Formula; Symmetry; Case; Functional; Result
tetragonal Li₅VP₂O₉; I4/mcm, no. 140; +0.5% biaxial strain in the (100) plane; DFT (PBE); "max. atomic spin moment ms 1.842 Bohr magnetons; strain energy per atom 0.119 meV per atom; mean biaxial stress (tension positive) 0.841 GPa"
PtCr2O4; Imma; -; PBE+U; max. atomic spin moment ms 3.710 Bohr magnetons